Sr2ZrHfO6 (P4mm, tetragonal); SevenNet-0 (machine-learned potential); compression modulus: 149 GPa
MnCoNi6 (C2/m), +1% biaxial strain in the (001) plane; DFT-PBE; distance from Co to its farthest first-shell neighbor: 2.531 Å; strain component in the direction normal to (001): -0.933 %
CaCeCuO4 (Aem2), +1% biaxial strain in the (001) plane; MACE-MPA-0 (machine-learned potential); atomic volume: 13.1 Å³ per atom
CrTe2, 2D slab, uniaxial Δa/a0 = +1.6% at fixed transverse dimensions, with a the shortest lattice vector; DFT (LDA); N(E) within ~0.2 eV of EF: 0.635 states/eV per atom; spin polarisation near the Fermi level: 71.59 %; largest atomic spin magnetic moment: 2.966 μ_B; ΔE vs. the undeformed cell: 1.569 meV/atom; uniaxial stress (tension positive): 0.819 N/m
PtNi5 (P2/m, monoclinic); DFT-r2SCAN (remark: doubtful: it includes the strain energy of another functional's geometry); ΔHf: -0.02 eV per atom
Li2NiMn3O8 (R-3m), +1% biaxial strain in the (0001) plane; DFT-PBE (remark: not the ground state); atomic volume: 10.1 Å³ per atom
CdTi4P4S (I4/mmm, tetragonal); DFT-PBE; N(E) within ~0.2 eV of EF: 0.754 states/eV per atom
Sn7Si (P3m1, trigonal), (10-10)-plane biaxial strain: +1.5%; PBE0; computed band gap: 0.29 eV
In3AlN3Sb (Pmm2, orthorhombic); BLYP; N(E) within ~0.2 eV of EF: 0.147 states/eV per atom
SnGeO4 (Cmmm, orthorhombic), (001)-plane biaxial strain: +2%; DFT-PBE; atomic volume: 11.4 Å³ per atom
MgMn4O8 (R-3m); WC; atomic volume: 10.4 Å³ per atom
CuSnO2 (P4mm, tetragonal), +4.5% [001] uniaxial strain; PBE+D3(BJ); length of lattice vector a: 3.840 Å; mass per unit volume: 5.687 g/cm^3; average nearest-neighbour interatomic distance: 2.030 Å; minimum first-shell distance around Cu: 1.955 Å; distance from Cu to its farthest first-shell neighbor: 1.955 Å; strain averaged over the two transverse directions: -0.485 %
antifluorite Rh2P; vdW-DF-cx; compression modulus: 240 GPa
K3Cl2I (P-6m2, hexagonal), pressure: 8 GPa; DFT (LDA); ε(0): 4.3
BaAg5 (P6/mmm, hexagonal); DFT-r2SCAN (remark: doubtful); N(E) within ~0.2 eV of EF: 0.504 states/eV per atom
CsLuTi2O6 (Amm2, orthorhombic), pressure: 3 GPa; DFT-PBEsol; effective mass of electrons: 1.67 mₑ